Simulation summary

1. trigonal CaMg₂P₂ (P-3m1, #164), -1.2% uniaxial strain along [0001]: r²SCAN softest optical mode frequency at q = 0 (negative if unstable) 171.6 1/cm, lattice thermal conductivity at room temperature, averaged over x, y and z 9.236 W/mK, κL (⊥ c, 300 K) 9.570 W/mK, κph ∥ c at room temperature 8.568 W/mK, average lattice thermal conductivity of the isotopically pure crystal at room temperature 9.512 W/mK
2. Zr₂InN MAX phase, +2% biaxial strain in the (11-20) plane: GGA-PBEsol softest optical mode frequency at q = 0 (negative if unstable) 61.15 1/cm
3. L12 TiRh₃, -1.5% uniaxial strain along [111]: HSE03 softest optical mode frequency at q = 0 (negative if unstable) 169.4 1/cm
4. Zr2PtS6 (P-3m1), +1% uniaxial strain along [1-100]: rVV10 softest optical mode frequency at q = 0 (negative if unstable) 27.02 1/cm
5. vacancy-ordered double perovskite Rb2SnCl6 (Fm-3m): r²SCAN softest optical mode frequency at q = 0 (negative if unstable) 28.61 1/cm, one-third of the trace of the high-frequency dielectric tensor 2.737, zero-frequency electronic refractive index (directional average) 1.655, refractive index difference ne − no 0.000 [lab value: refractive index = 1.658 (at 589 nm)]
6. Rb2PtSe2 (Immm): r²SCAN softest optical mode frequency at q = 0 (negative if unstable) 54.05 1/cm, one-third of the trace of the high-frequency dielectric tensor 5.365, zero-frequency electronic refractive index (directional average) 2.316
7. hexagonal AuCuGa₂O₄ (P-6m2, #187), at 16 GPa: MACE-MPA-0 (machine-learned potential) softest optical mode frequency at q = 0 (negative if unstable) 38.74 1/cm
8. tetragonal Ti₄AuIn₃ (P4/mmm, #123): SevenNet-l3i5 (machine-learned potential) softest optical mode frequency at q = 0 (negative if unstable) 43.49 1/cm